Q: What does HSE06 hybrid DFT give for Ba3Zr2PbO9 [P-3m1] (biaxial ε_∥ = -2.25%, (0001) plane)?
A: The calculated lowest direct band-gap energy E_dir is 4.993 eV.

Task: estimate the DFT (PBEsol) result for NiAu2Zn [Fm-3m] (remark: without LO-TO splitting).
Answer: highest Γ-point phonon frequency 183 1/cm